| crystal | case | functional | remark | result |
|---|---|---|---|---|
| amorphous indium-zinc oxide (1:3 In:Zn) | O atom (bonded to 1 In and 3 Zn; 3.67 Å from the defect) at an O vacancy (charge +2; the missing O was bonded to 4 In; nearest metals In at 2.2 Å, In at 2.5 Å, In at 2.6 Å, In at 2.6 Å and Zn at 2.9 Å) | LAK on r2SCAN geometries | such values missed their lab check; a learned potential made the glass | ¹⁷O C_Q -2.19 MHz |
| a-InGaZnO4 cooled at a rate of 3 × 10¹² K/s | O atom (bonded to 3 In and 1 Zn at 1.91 to 2.23 Å), defect-free, quenched sample 8 | DFT (r2SCAN) | such values missed their lab check; a learned potential made the glass | ¹⁷O C_Q 1.25 MHz; η (EFG) 0.49 |
| amorphous In-Ga-Zn-O (In:Ga:Zn = 3:1:2) | O atom (bonded to 2 In, 1 Ga and 1 Zn at 1.79 to 2.29 Å), defect-free, quenched sample 4 | r2SCAN with semicore states | such values missed their lab check; a learned potential made the glass | ¹⁷O C_Q -3.37 MHz |
| amorphous In-Ga-Zn-O (In:Ga:Zn = 1:3:2) | O atom (bonded to 2 Ga and 1 Zn; 3.71 Å from the defect) at interstitial H (charge +1; as a hydroxyl; nearest metals Ga at 2.4 Å, In at 2.7 Å, In at 2.7 Å, Ga at 3.0 Å and Zn at 3.3 Å) | DFT (r2SCAN) | such values missed their lab check; a learned potential made the glass | ¹⁷O C_Q 5.50 MHz; η (EFG) 0.44 |
| amorphous In-Ga-Zn-O (In:Ga:Zn = 2:1:2) | O atom (bonded to 2 In and 2 Zn; 3.78 Å from the defect) at an O vacancy (charge +2; the missing O was bonded to 3 In; nearest metals In at 2.5 Å, In at 2.5 Å, In at 2.5 Å, In at 3.3 Å and Zn at 3.4 Å) | DFT (r2SCAN) | such values missed their lab check; a learned potential made the glass; includes a lasting rearrangement of the glass | ¹⁷O C_Q 4.14 MHz; η (EFG) 0.43 |
| amorphous In-Ga-Zn-O (In:Ga:Zn = 5:1:3) | O atom (bonded to 4 In; 3.95 Å from the defect) at an O vacancy (charge +2; the missing O was bonded to 4 In; nearest metals In at 2.1 Å, In at 2.4 Å, In at 2.5 Å, In at 2.6 Å and Zn at 3.7 Å) | HSE06 on r2SCAN geometries | such values missed their lab check; a learned potential made the glass; the sign means little, as η is near 1 | ¹⁷O C_Q 2.21 MHz |
| amorphous indium-zinc oxide (1:2 In:Zn) | O atom (bonded to 3 In and 2 Zn; 2.98 Å from the defect) at interstitial H (charge -1; as a hydroxyl; nearest metals Zn at 2.4 Å, Zn at 2.5 Å, In at 2.6 Å, In at 2.6 Å and In at 2.8 Å) | LAK on r2SCAN geometries | such values missed their lab check; a learned potential made the glass; it may ionize in a larger cell; metals trap two of the electrons, and in HSE06 such forms are almost never as stable as charge +1; includes a lasting rearrangement of the glass | ¹⁷O C_Q -1.90 MHz |
| amorphous In-Ga-Zn-O (In:Ga:Zn = 1:1:4) | O atom (of a hydroxyl; neighbours Zn at 1.98 Å (which has 5 O), Zn at 1.99 Å (4 O); H at 0.973 Å; 0.97 Å from the defect) at interstitial H (charge -1; as a hydroxyl; nearest metals Zn at 2.2 Å, Zn at 2.4 Å, Zn at 2.4 Å, Ga at 2.6 Å and In at 2.9 Å) | DFT (r2SCAN) | such values missed their lab check; a learned potential made the glass; it may ionize in a larger cell; metals trap two of the electrons, and in HSE06 such forms are almost never as stable as charge +1 | ¹⁷O C_Q -5.63 MHz; η (EFG) 0.75 |
| amorphous In-Ga-Zn oxide (In:Ga:Zn = 1:2:1) | O atom (bonded to 3 Ga; 3.56 Å from the defect) at interstitial H (charge -1; as H on metal; nearest metals Ga at 1.6 Å, Zn at 2.1 Å, Ga at 2.7 Å, Ga at 3.1 Å and Ga at 3.2 Å) | DFT (r2SCAN) | such values missed their lab check; a learned potential made the glass; usually not the lowest form at this charge; includes a lasting rearrangement of the glass | ¹⁷O C_Q 5.33 MHz; η (EFG) 0.59 |
| amorphous indium-gallium oxide (3:1 In:Ga) | O atom (bonded to 3 In; 3.92 Å from the defect) at an O vacancy (charge +2; the missing O was bonded to 1 In and 2 Ga; nearest metals Ga at 2.1 Å, In at 2.3 Å, Ga at 2.8 Å, In at 3.4 Å and Ga at 3.4 Å) | LAK on r2SCAN geometries | such values missed their lab check; a learned potential made the glass; includes a lasting rearrangement of the glass | ¹⁷O C_Q 5.30 MHz |
| amorphous Ga2O3 | O atom (bonded to 3 Ga; 3.31 Å from the defect) at an O vacancy holding one H (charge +1; as H on metal; the missing O was bonded to 3 Ga; nearest metals Ga at 1.8 Å, Ga at 2.0 Å, Ga at 2.9 Å, Ga at 3.0 Å and Ga at 3.4 Å) | LAK on r2SCAN geometries | such values missed their lab check; a learned potential made the glass | ¹⁷O C_Q 5.41 MHz |
| amorphous In-Ga-Zn oxide (In:Ga:Zn = 10:1:1) | O atom (bonded to 3 In; 3.08 Å from the defect) at an O vacancy holding two H (charge +2; as one H on metal and a hydroxyl; the missing O was bonded to 3 In and 1 Zn; nearest metals In at 1.9 Å, In at 2.3 Å, Zn at 2.6 Å, In at 2.8 Å and In at 3.4 Å) | HSE06 on r2SCAN geometries | such values missed their lab check; a learned potential made the glass | ¹⁷O C_Q 5.03 MHz |